First-principles data

According to HSE06, scandium on the hafnium site near the interface of a-HfO2 on a-InGaZn4O7 (layer: amorphous HfO2, distance from interface 1: 0.7 Å, bonded atoms: 5 O) (remark: one site in one model; a metastable level; involves a charge at which the stack's own anions bond to each other; this method missed its lab check) has an E(+1/0) − E_V, with E_V of amorphous InGaZn4O7 of 1.61 eV, a trap level (+1/0) below E_C of a-InGaZn4O7 of 0.86 eV, an E(+1/0) − E_V, with E_V of amorphous HfO2 of 1.34 eV and a trap level (+1/0) below E_C of a-HfO2 of 4.22 eV.

At the HSE06 level, missing O atom with 2 F atoms added, near the boundary of amorphous Al2O3 on amorphous InGaZn4O7 (at a depth of 0.2 Å in amorphous Al2O3 from interface 1) (remark: one site in one model; a metastable level; the glass itself may hold the carrier; involves a charge at which the stack's own anions bond to each other; this method missed its lab check) shows an E(+2/+1) − E_V, with E_V of amorphous InGaZn4O7 of 0.70 eV.